Computed values

Compound, Space group, System, Functional, Remark, Result
4H-SiC, P63mc, "Mg on Si's site next to interstitial H, 4H polytype, charge 0, spin 1/2, on the quasi-cubic site of Si, about C1 symmetry, nucleus: C with 3 Si at 1.85 to 1.87 Å and 1 Mg at 2.07 Å, with the most spin", PBEsol on HSE06 geometries, -, ¹³C isotropic hyperfine parameter a_iso 24.6 MHz; ¹³C anisotropic hyperfine parameter b (A∥ = a + 2b) 29.9 MHz; spin density integrated over the atom's Voronoi cell 0.312 electrons
cubic diamond (C), -, "F_{C}, charge 0, spin 3/2, about C3v symmetry, nucleus: C with 4 C at 1.48 to 1.56 Å, 1.48 Å from the atom with the most spin, mean of 6 alike", r²SCAN on HSE06 geometries, a state with opposed spins is lower; not HSE06's ground state; in a test radical the isotropic part was over 25% off the all-electron value, ¹³C isotropic hyperfine parameter a_iso -9.95 MHz; ¹³C anisotropic hyperfine parameter b (A∥ = a + 2b) 0.50 MHz